Simulation summary

Formula  System  Method  Remark  Result
Si-terminated NbSi2(10-12) surface with one Si atom at 1.9 Å depth replaced by Sn  -  r²SCAN+rVV10 on rescaled rev-vdW-DF2 geometries  the same calculation in rev-vdW-DF2 missed its lab check on pure metals  substitutional energy of Sn at the Si site (reference states: crystalline α-Sn and Si) 1.62 eV; segregation energy relative to the equivalent site 4.1 Å below the surface (negative if this site is favored) 0.12 eV
single sulfur solute atom on a substitutional site 0.7 Å below the (10-10) surface of ruthenium  off-site relaxation of S  BEEF-vdW on rescaled rev-vdW-DF2 geometries  the same calculation in rev-vdW-DF2 missed its lab check on pure metals  energy to replace one ruthenium atom with sulfur, using gaseous H2S minus H2 as the source and solid ruthenium as the sink -1.05 eV; segregation energy relative to the equivalent site 4.6 Å below the surface (negative if this site is favored) -3.09 eV
single indium solute atom on a substitutional site 4.6 Å below the (111) surface of platinum  -  rev-vdW-DF2  this method missed its lab check on pure metals  ΔE for host + InH3(g) → host with In in place of one Pt + 3/2 H2(g) + Pt(s) -3.43 eV
Ru substituted at the Zr position in non-crystalline Zr41Si11N48  site-averaged  RPBE on r²SCAN geometries  not checked against measurements; a learned potential made the glass  substitution energy relative to bulk Ru and bulk Zr 3.76 eV
S substituting for one Al atom in the top layer of Al/Rh-terminated RhAl(110)  off-site relaxation of S  r²SCAN+rVV10 on rescaled rev-vdW-DF2 geometries  the same calculation in rev-vdW-DF2 missed its lab check on pure metals  energy to replace one aluminum atom with sulfur, using gaseous H2S minus H2 as the source and solid aluminum as the sink 1.04 eV; segregation energy relative to the equivalent site 4.3 Å below the surface (negative if this site is favored) -3.30 eV
Ni_Ir defect 2.3 Å beneath the Al/Ir-terminated (110) surface of IrAl  -  rev-vdW-DF2  this method missed its lab check on pure metals  substitution energy E_sub (Ni from FM bulk Ni, Ir to bulk Ir) 0.49 eV; segregation energy relative to the equivalent site 4.4 Å below the surface (negative if this site is favored) -0.25 eV
Ti_W in the outermost atomic layer of W(110)  -  BEEF-vdW on rescaled rev-vdW-DF2 geometries  the same calculation in rev-vdW-DF2 missed its lab check on pure metals  substitution energy of Ti for W relative to bulk Ti and bulk W -0.98 eV; segregation energy relative to the equivalent site 4.4 Å below the surface (negative if this site is favored) -0.18 eV
C-doped stepped Mo(321) (one dopant atom on the Mo site 0.7 Å below the surface)  off-site relaxation of C  r²SCAN+rVV10 on rescaled rev-vdW-DF2 geometries  the same calculation in rev-vdW-DF2 missed its lab check on pure metals; metastable, as a structure with a displaced host atom lies lower  substitution energy of C for Mo (C referenced to gas-phase CH4 minus 2 H2, Mo to solid Mo) 2.44 eV; segregation energy relative to the equivalent site 4.0 Å below the surface (negative if this site is favored) -1.71 eV